Calculated properties

cubic AlP (F-43m), Frank partial at the edge of an interstitial-type faulted loop, Burgers vector 1/3⟨111⟩, line along ⟨110⟩, fault plane (111), lowest core structure found, dipole array with cores 19 Å apart
functional: r2SCAN meta-GGA
remark: not checked against measurements
smallest bond angle in the aluminum-core dislocation structure: 83 degrees
maximum bond angle at the Al core: 138 degrees
lower bound of the signed atomic volume change (Voronoi, vs. bulk) at the aluminum core: -10.0 %
maximum change in atomic Voronoi volume relative to bulk at the Al core: 11.3 %